First-principles data

Ba3GeS4 in P4/mmm, tetragonal, using the Ba3SnS4 cell parameters by DD-PBE0 → calculated band-gap energy 2.00 eV
VMnFeGa in F-43m, cubic, +1.2% [111] uniaxial strain by r²SCAN (remark: doubtful) → calculated band-gap energy 0.00 eV
Na2O in I4_1/amd, tetragonal by PBEsol (remark: doubtful: the gap is so narrow that the bands may be crossed or inverted) → calculated band-gap energy 0.02 eV
HfCoCu4 in F-43m, cubic by HSE06 → calculated band-gap energy 0.00 eV
CsKSeF6 in P312, trigonal by HSE06 → calculated band-gap energy 5.84 eV
UBi2O6 in P-3m1, trigonal, biaxial ε∥ = +1%, (0001) plane by DSH → calculated band-gap energy 3.34 eV
Ta2Co7 in C2/m, on the lattice of Hf2Co7 by HSEsol → calculated band-gap energy 0.00 eV
ordered Hf0.5Ti0.5Te2 in P2/m, monoclinic by HSE06+D3(BJ) → calculated band-gap energy 0.00 eV
Fe2PtPd in Pmmm, orthorhombic by WC → calculated band-gap energy 0.00 eV
ZnLuAlS4 in I-4, tetragonal by DSH → calculated band-gap energy 4.35 eV
NbCu2CoAl2 in Pmma, orthorhombic, -1% [010] uniaxial strain by TM → calculated band-gap energy 0.00 eV
Li2BaSnSTeSe2 in Cm, monoclinic by HSE06 → calculated band-gap energy 2.31 eV
Ti5Co6Ni in Immm by SCAN → calculated band-gap energy 0.00 eV
C2H6N10O2 in P-1, triclinic, P = 1.5 GPa by GW (G0W0@HSE06) → calculated band-gap energy 6.06 eV
Ga5AlP2As4 in Pmm2 by LDA+SOC → calculated band-gap energy 0.85 eV
Sr2ScTaO6 in P4/mmm, tetragonal, using the Ba2ScTaO6 cell parameters by HSE06 → calculated band-gap energy 2.69 eV
InGaB2P4 in P1 by PBEsol (remark: doubtful: the gap is so narrow that the bands may be crossed or inverted) → calculated band-gap energy 0.05 eV
MgZnNa4Si2Se8 in Amm2, orthorhombic, P = 1 GPa by HSE12s → calculated band-gap energy 2.31 eV
Np3Tl in Pm-3m, cubic by HSE06 → calculated band-gap energy 0.00 eV
TcCuF6 in R-3, rhombohedral, biaxial ε∥ = -1.5%, (0001) plane by OFR2 → calculated band-gap energy 0.00 eV
InAl4PSb4 in I-4, at 1.5 GPa by evGW0@r2SCAN → calculated band-gap energy 1.78 eV
Sn3CdS4 in Pm-3m, cubic, biaxial ε∥ = -0.8%, (001) plane by revTPSS → calculated band-gap energy 0.00 eV
WCoNi2 in I4/mmm, tetragonal by r²SCAN → calculated band-gap energy 0.00 eV
LaIrSbO6 in P-31c, trigonal by MS1 → calculated band-gap energy 0.00 eV